PBEsol predicts that TiNbAlC in P-3m1 has a near-Fermi-level density of states (DOS, window half-width ≈ 0.2 eV) of 0.302 states/eV per atom. PBEsol predicts that a (001)-oriented film of Fe1 Ni1 (film thickness ~8 Å, {311}-oriented with respect to the parent cubic axes, Ru in place of the outermost Fe) has a near-Fermi-level density of states (DOS, window half-width ≈ 0.2 eV) of 1.288 states/eV per atom, a spin polarization near the Fermi level of -18.97 % and a maximum atom-resolved spin moment of 2.634 μB. LDA predicts that Ge6 V2 W1 in C222 has a near-Fermi-level density of states (DOS, window half-width ≈ 0.2 eV) of 0.521 states/eV per atom. PBE+rVV10L gives a nanosheet of S2 Se2 Sn1 Zr1 in P2/m (1-layer-thick film) (remark: doubtful) a near-Fermi-level density of states (DOS, window half-width ≈ 0.2 eV) of 0.133 states/eV per atom.